Calculated properties

Formula, Space group, Case, Theory, Remark, Result, lab value
AlAs, -, "+1.5% biaxial strain in (110), no Poisson relaxation", PET-OMat-S (machine-learned potential), -, "energy relative to the unstrained cell 5.334 meV/atom; mean in-plane stress, positive in tension 2.336 GPa", -
L12 TiNi3, "Pm-3m, #221", -, AM05, without LO-TO splitting, highest zone-center phonon frequency 283 cm⁻¹, -
AgTlS, "P3m1, #156", lattice parameters set to KTlS values, QSGW, -, computed smallest direct gap 1.496 eV, -
BaAgBr6, "R-3m, #166", -, r2SCAN, -, bulk modulus 21 GPa, -
Hf3ScTi4As4, "I4mm, #107", -, LDA, doubtful: it includes the strain energy of another functional's geometry, formation energy -1.01 eV per atom, -
Al4P3Sb, I-42m, -, r2SCAN, -, volume 22.5 Å³ per atom, -
Y2Rh3Al, "R-3m, #166", -, PET-OMat-S (machine-learned potential), -, formation energy -0.91 eV per atom, -
Co2NiAl, "P4/mmm, #123", -, HSE06, without LO-TO splitting, highest zone-center phonon frequency 338 cm⁻¹, -
BaAlCuAs2, I-4m2, -, WC, -, density of states within about 0.2 eV of the Fermi level 0.123 states/eV per atom, -
Sr8IrRu3, Pm-3m, -, PET-OMat-S (machine-learned potential), -, bulk modulus 31 GPa, -
Mg2AsN3, Cmc21, -, r2SCAN, -, transverse speed of sound in a polycrystal 4.511 km/s; elastic Debye temperature 653.5 K, -
PtAu3Al8, "Pm-3m, #221", -, LAK, doubtful, density of states within about 0.4 eV of the Fermi level 0.376 states/eV per atom; energy of mixing from AuAl2 and PtAl2 in the Fm-3m structure 0.634 meV/atom, -
black P, -, -0.75% uniaxial strain parallel to [100], HSE06+D3(BJ), -, computed band gap 0.00 eV, "unstrained P (A17, Cmce): band gap 0.3 eV"
NaFeO6Cl, "P312, #149", -, r2SCAN, without LO-TO splitting, highest zone-center phonon frequency 815 cm⁻¹, -
Na2InSbI5Br, "P1, #1", -, r2SCAN, -, formation energy -1.01 eV per atom, -
hexagonal MnCoGe, -, +2.4% (10-10) biaxial strain, r2SCAN, -, volume 13.1 Å³ per atom, -